CsGeClF$_{2}$ (P2$_{1}$/m, monoclinic) was studied in r²SCAN+rVV10, where its density equals 3.71 g/cm³, its energy above competing phases equals 61 meV/atom and its cohesive energy equals 3.90 eV/atom.
OSSb2Se (C2/m, No. 12) was studied in r²SCAN+D4, where its holes' least distance to the next band, among the states near their edge equals 0.00 eV, its hole mass in the lightest direction equals 0.65 mₑ, its hole mass in the heaviest direction equals 2.38 mₑ, its holes' distance to the next band at their edge equals 0.32 eV, its mean hole mass within the layers equals 1.84 mₑ and its distance from the electrons' edge to the other spin's equals 0.00 eV.